Simulation summary

crystal, space group, theory, result
La₂Ni₃CuGa₄, P4̄m2, r2SCAN meta-GGA, N_5d(E_F) of La in states/(eV·La atom) 0.91; N_4f(E_F) of La in states/(eV·La atom) 0.090; N_3d(E_F) of Ni in states/(eV·Ni atom) 0.60; N_3d(E_F) of Cu in states/(eV·Cu atom) 0.15; N_4s(E_F) of Ga in states/(eV·Ga atom) 0.055; N_4p(E_F) of Ga in states/(eV·Ga atom) 0.66
MgIn₂Te₂Se₂, C2, r²SCAN+rVV10, Mg–Se nearest-neighbor distance 2.59 Å; In–Se nearest-neighbor distance 2.62 Å; In–Te nearest-neighbor distance 2.78 Å
BaBi₂B₄O₁₀, P2₁/c, r2SCAN meta-GGA, calculated minimum direct band gap with spin-orbit coupling 3.55 eV
ScZn₁₁, I4₁/amd, r2SCAN meta-GGA, imaginary part of the interband dielectric function at 3 eV 24; imaginary part of the interband dielectric function at 5 eV 3.9
K₃Mg₂PdF₉, P3̄m1, r2SCAN meta-GGA, in-plane (ab) hole effective mass 5.1 m_e
ZrAu₄Ga₂, R3̄m, r2SCAN meta-GGA, "electron occupation of the 4d subshell per zirconium atom 3.0; zirconium 4d band centre (filled states only, Fermi level at zero) -2.64 eV; electron occupation of the 5d subshell per gold atom 9.6; gold 5d band centre (filled states only, Fermi level at zero) -4.96 eV; electron occupation of the 4s subshell per gallium atom 1.3; gallium 4s band centre (filled states only, Fermi level at zero) -7.12 eV"
AcGa₂BO₆, C2/c, r2SCAN meta-GGA, principal EFG component V_zz at the Ga site 8.69 ×10²¹ V/m²; asymmetry parameter of the electric field gradient at Ga 0.33; size of the Ga NMR quadrupolar coupling C_Q 35.9 MHz; highest zero-field quadrupole resonance frequency of the Ga nuclei 18.3 MHz; principal EFG component V_zz at the Ac site 47.7 ×10²¹ V/m²; asymmetry parameter of the electric field gradient at Ac 0.98
gamma-Cu₃SbS₃, -, r2SCAN meta-GGA, conduction-band density-of-states effective mass 3.0 m_e; effective density of states in the conduction band at 300 K 1.3e+20 cm⁻³; CB1–CB2 separation 0.00 eV; hole effective mass 1.5 m_e; effective hole mass for density of states calculations 1.7 m_e; hole effective density of states (Nv) at 300 K 5.8e+19 cm⁻³
Rb₂CdUSe₄, P2/m, r²SCAN+rVV10, average volume per atom 30.0 Å³/atom
Hf₃Co₂Pd₂As₄, Pm, r2SCAN meta-GGA, ρλ along the worst axis 63.1 ×10⁻¹⁶ Ω m²; transport spin polarisation -4 %
Sc₃Au₄Ge₂Si₂, Immm, r2SCAN meta-GGA, unscreened free-electron (Drude) plasma energy 2.79 eV; lowest principal unscreened plasma frequency 1.98 eV; lowest bulk plasmon energy 15.64 eV; solar-weighted absorptance of an optically thick sample 48 %; daylight transmittance of a 10 nm film 19 %; width of the hyperbolic region 0.00 eV
Rb₂Ag₂PuS₄, C2/m, r²SCAN+rVV10, largest on-site spin moment (sphere-integrated) 4.15 Bohr magnetons
RaMnPoO₆, P312, r2SCAN meta-GGA, conduction-band density-of-states effective mass 0.93 m_e; effective density of states in the conduction band at 300 K 2.3e+19 cm⁻³; energy separation to the next conduction band of the same spin 0.64 eV; hole effective mass 23 m_e; effective hole mass for density of states calculations 16 m_e; hole effective density of states (Nv) at 300 K 1.6e+21 cm⁻³
C₆H₁₀CuLi₂O₁₁, P1̄, r²SCAN+rVV10, H–O nearest-neighbor distance 0.97 Å; H–C nearest-neighbor distance 1.09 Å; C–O nearest-neighbor distance 1.24 Å; Li–O nearest-neighbor distance 1.86 Å; Cu–O nearest-neighbor distance 1.92 Å
Sc₃ZnN, Cmcm, r2SCAN meta-GGA, N_3d(E_F) of Sc in states/(eV·Sc atom) 0.84; N_3d(E_F) of Zn in states/(eV·Zn atom) 0.016; N_2p(E_F) of N in states/(eV·N atom) 0.040
K₂CuMnS₄, Fddd, r2SCAN meta-GGA, principal EFG component V_zz at the K site 0.63 ×10²¹ V/m²; asymmetry parameter of the electric field gradient at K 0.78; size of the K NMR quadrupolar coupling C_Q 0.914 MHz; highest zero-field quadrupole resonance frequency of the K nuclei 0.501 MHz; principal EFG component V_zz at the Cu site -0.54 ×10²¹ V/m²; asymmetry parameter of the electric field gradient at Cu 0.74
beta-lithium sulfate, -, GW (G₀W₀@r²SCAN), calculated minimum direct band gap 10.27 eV; Z factor at the valence band edge 0.82; QP renormalization factor Z_CBM 0.89
V₃InSb₅, P6/mmm, r²SCAN+rVV10, mean atoms-in-molecules (AIM) charge on V 0.69 e; mean atoms-in-molecules (AIM) charge on In 0.48 e; mean atoms-in-molecules (AIM) charge on Sb -0.51 e
Pd₃Bi₂Sb₂, C2/m, r2SCAN meta-GGA, size of the Sb NMR quadrupolar coupling C_Q 79.2 MHz; highest zero-field quadrupole resonance frequency of the Sb nuclei 23.3 MHz
Mg₄Pt₂In₅, P2/m, r2SCAN meta-GGA, C44 29.2 GPa; C55 23.9 GPa; C66 20.4 GPa; C15 -10.4 GPa; C25 5.8 GPa; C35 -2.2 GPa
Sr₂Ag₃In₄Sn, P4̄m2, r2SCAN meta-GGA, B_0 51 GPa
CrMnCoSi, F-43m, r2SCAN meta-GGA, average Bader volume of Cr 10.7 Å3; average Bader volume of Mn 10.5 Å3; average Bader volume of Co 11.9 Å3; average Bader volume of Si 13.8 Å3
CoRhIr₂, C2/m, r2SCAN meta-GGA, C44 205 GPa; C55 161 GPa; C66 144 GPa; C15 17.0 GPa; C25 22.3 GPa; C35 -58.8 GPa
CaPdPt₂B, P4/mmm, r2SCAN meta-GGA, DOS at the Fermi level 0.45 per eV per atom
Ba2Au6GaSi2, R-3m, r2SCAN meta-GGA, principal EFG component V_zz at the Ba site -1.78 ×10²¹ V/m²; asymmetry parameter of the electric field gradient at Ba 0.00; size of the Ba NMR quadrupolar coupling C_Q 10.2 MHz; highest zero-field quadrupole resonance frequency of the Ba nuclei 5.08 MHz; principal EFG component V_zz at the Ga site -7.64 ×10²¹ V/m²; asymmetry parameter of the electric field gradient at Ga 0.00
LaAgIn₂, Cmcm, r2SCAN meta-GGA, principal EFG component V_zz at the La site -2.15 ×10²¹ V/m²; asymmetry parameter of the electric field gradient at La 0.96; size of the La NMR quadrupolar coupling C_Q 10.7 MHz; highest zero-field quadrupole resonance frequency of the La nuclei 2.07 MHz; principal EFG component V_zz at the Ag site 1.15 ×10²¹ V/m²; asymmetry parameter of the electric field gradient at Ag 0.03
Rb₂Tl₂RhO₆, C2/m, HSE06 hybrid DFT, calculated minimum direct band gap 0.74 eV
Rb₂Al₂SnSi, P4mm, r2SCAN meta-GGA, unscreened free-electron (Drude) plasma energy 2.48 eV; lowest principal unscreened plasma frequency 0.21 eV; lowest bulk plasmon energy 9.77 eV; solar-weighted absorptance of an optically thick sample 60 %; daylight transmittance of a 10 nm film 29 %; width of the hyperbolic region 0.37 eV
MgPd₅Zn₄, P4/mmm, r2SCAN meta-GGA, B_0 145 GPa
C₁₅H₁₆BrNO₅, P1̄, r²SCAN+rVV10 shifted to the HSE06 gap, static refractive index n(0) 1.71; ε_inf 2.92; n(589 nm) 1.75; double refraction at long wavelengths 0.241; Δn at 589 nm 0.276; constringence 27
Sr₂MnTiO₆, Pm3̄m, r²SCAN+U, energy above hull (E_hull) 16 meV per atom; calculated density 5.42 g/cm³
KW3Cl9, P-31m, HSE06 hybrid DFT, calculated bandgap energy 1.38 eV